Simulation summary

| Formula | Space group | Case | Theory | Remark | Result |
|---|---|---|---|---|---|
| barium germanate | P6_3mc | - | PBEsol | - | relative energy vs. the P63/mmc polymorph -3.45 meV atom⁻¹; harmonic average of the effective mass of holes over crystal directions 2.123 m_0 |
| boron nitride | Fmm2 | - | LDA | doubtful: it includes the strain energy of another functional's geometry | relative energy vs. the P63/mmc polymorph 0.14 meV atom⁻¹ |
| HgBiO2 | R-3m | - | r²SCAN | doubtful: it includes the strain energy of another functional's geometry | relative energy vs. the P63/mmc polymorph -1.04 meV atom⁻¹ |
| tin | R-3 | - | SevenNet-l3i5 (machine-learned potential) | doubtful: this method may have relaxed the cell to another structure than the given one | relative energy vs. the P63/mmc polymorph 29.98 meV atom⁻¹ |
| palladium antimonide | P6_3/mmc | B4-type starting model | PET-OMat-S (machine-learned potential) | - | relative energy vs. the P63/mmc polymorph 230.2 meV atom⁻¹ |
| α-sodium disulfide | P-62m | - | PBE | - | relative energy vs. the P63/mmc polymorph 2.45 meV atom⁻¹ |
| germanium | Ia-3 | - | MACE-MPA-0 (machine-learned potential) | - | relative energy vs. the P63/mmc polymorph 120.1 meV atom⁻¹ |
| indium monosulfide | Fm-3m | - | LDA (VWN) | doubtful: it includes the strain energy of another functional's geometry | relative energy vs. the P63/mmc polymorph 56.49 meV atom⁻¹ |